DFT results

Q: What does optB88-vdW//rev-vdW-DF2 give for the surface reaction SiH3Cl(ads) → SiH3(ads) + Cl(ads) on Ni/Si-terminated NiSi(111) initially covered with CO at 8.6 per nm² (cell cross-section 1.16 nm^2) (remark: the same calculation in rev-vdW-DF2 missed its lab check on clean surfaces' barriers; the barrier may be too high, as the path starts above the reactants' lowest state; the surface itself rearranges; the layer rearranges into a higher form than its reference, and a lower one may exist; the clean surface was searched harder than the layer)?
A: The energy of the transition state less that on the clean surface, both relative to the gas is 1.41 eV.

Task: estimate the RPBE//rev-vdW-DF2 result for the reaction HCOOH* → HCO* + OH* on Ir(211) precovered with 1.6 (Cp) per nm² (cell cross-section 1.82 nm^2) (remark: the clean surface's cell may differ in width).
Answer: energy of the transition state less that on the clean surface, both relative to the gas 0.08 eV

Task: estimate the RPBE//rev-vdW-DF2 result for SiH2Cl2(a) → SiH2Cl(a) + Cl(a) on Si-terminated NbSi2(10-12) predosed to a coverage of 16.9 Nb atoms/nm² (cell cross-section 1.53 nm^2) (remark: the layer has a lower arrangement that the search missed; the surface itself rearranges; the layer is metastable; the clean surface's value is doubtful; further bonds break past the saddle).
Answer: energy of the transition state less that on the clean surface, both relative to the gas -2.54 eV

Q: What does RPBE//rev-vdW-DF2 give for the reaction HCOOH* + F* → HCOO* + HF* on Mo(321) precovered with 10.8 F per nm² (1.11 nm² cell) (remark: it binds differently on the clean surface)?
A: The energy of the transition state less that on the clean surface, both relative to the gas is 2.87 eV.

Task: estimate the RPBE//rev-vdW-DF2 result for the reaction RuH2(PF3)4* → RuH2(PF3)3* + PF3* on Al-terminated RuAl(100) precovered with 13.6 H per nm² (1.61 nm² cell) (remark: only an estimate, as no saddle converged; the clean surface's value is doubtful).
Answer: energy of the transition state less that on the clean surface, both relative to the gas 0.41 eV

Q: What does rev-vdW-DF2 give for the reaction N2H4* → NH2NH* + H* on Rh(111) precovered with 1.3 hfac per nm² (1.57 nm² cell, hfac: hexafluoroacetylacetonate) (remark: this method missed its lab check on clean surfaces' barriers; the clean surface's cell may differ in width)?
A: The energy of the transition state less that on the clean surface, both relative to the gas is -0.35 eV.

Task: estimate the RPBE//rev-vdW-DF2 result for the reaction Al(CH3)2Cl* → Al(CH3)2* + Cl* on Al-terminated θ-CuAl2(001) precovered with 3.8 (Cp) per nm² (cell cross-section 1.83 nm^2) (remark: the barrier may be far too high, as the path may not begin at the reactant's lowest pose; the surface itself rearranges; the layer rearranges into a higher form than its reference, and a lower one may exist; the search may have missed a lower arrangement of the layer; only an estimate, as no saddle converged; it binds differently on the clean surface; the clean surface's cell may differ in width).
Answer: energy of the transition state less that on the clean surface, both relative to the gas 1.21 eV

Q: What does rev-vdW-DF2 give for the reaction H2* → 2 H* on Si-terminated IrSi(011) (axes b < a < c) precovered with 15.3 Si per nm² (cell cross-section 1.57 nm^2) (remark: this method missed its lab check on clean surfaces' barriers; the layer is metastable; the clean surface was searched harder than the layer; the clean surface's value is doubtful)?
A: The energy of the transition state less that on the clean surface, both relative to the gas is 0.18 eV.

Q: What does optB88-vdW//rev-vdW-DF2 give for RhF6(ads) → RhF5(ads) + F(ads) on Si-terminated RhSi(011), MnP structure with axes b < a < c, at an H precoverage of 12.6 nm⁻² (cell cross-section 1.58 nm^2) (remark: the same calculation in rev-vdW-DF2 missed its lab check on clean surfaces' barriers)?
A: The energy of the transition state less that on the clean surface, both relative to the gas is 1.14 eV.

Q: What does rev-vdW-DF2 give for the reaction Si2H6* → 2 SiH3* on Si-terminated Mo3Si(110) precovered with 3.0 CO per nm² (cell cross-section 1.35 nm^2) (remark: this method missed its lab check on clean surfaces' barriers; the clean surface's value is doubtful)?
A: The energy of the transition state less that on the clean surface, both relative to the gas is 0.03 eV.

Q: What does optB88-vdW//rev-vdW-DF2 give for the reaction Ru(cymene)(chd)* → Ru(cyclo[CH2CHCHCHCHCH])(cymene)* + H* on Ru(10-15) precovered with 5.9 O per nm² (1.69 nm² cell, chd: 1,3-cyclohexadiene, cymene: p-cymene) (remark: the same calculation in rev-vdW-DF2 missed its lab check on clean surfaces' barriers; the barrier may be far too high, as the path may not begin at the reactant's lowest pose; the layer rearranges into a higher form than its reference, and a lower one may exist; the search may have missed a lower arrangement of the layer; it binds differently on the clean surface)?
A: The energy of the transition state less that on the clean surface, both relative to the gas is 2.76 eV.

Task: estimate the optB88-vdW//rev-vdW-DF2 result for the surface reaction Al(CH3)2Cl(ads) → Al(CH3)2(ads) + Cl(ads) on Al/Co-terminated CoAl(110) initially covered with CO at 6.6 per nm² (cell cross-section 0.91 nm^2) (remark: the same calculation in rev-vdW-DF2 missed its lab check on clean surfaces' barriers; it binds differently on the clean surface; the clean surface's value is doubtful).
Answer: energy of the transition state less that on the clean surface, both relative to the gas 1.06 eV